First-principles data

When a Cl atom (in Cl2Zr; bonded to Zr, and to Si of the surface) of reacted ZrCl4 (split into Cl2Zr (on N and Si) and 2 × Cl (on Si)) on clean β-Si3N4(10-10) slab (at a coverage of 0.76/nm²) is calculated with r2SCAN+rVV10 (remark: other products may be lower), the bond length Cl-Zr is 2.81 Å, the bond length Cl-Si (to the surface) is 2.20 Å and the height above the adsorbate-free surface's top heavy atom is 2.4 Å.